DFT results

[TASK] N replacing O, plus added H, near the interface of an amorphous HfO2 layer on amorphous In2O3, 0.6 Å into the a-In2O3 from interface 1 (remark: one site in one model; the glass itself may hold the carrier; the passivant doesn't stay bonded at the defect; includes a wider rearrangement of the stack; an unsure charge correction; its depth differs with its charge; the same calculation in HSE06 missed its lab check): defect level (+6/0) above E_V of a-In2O3 = 1.22 eV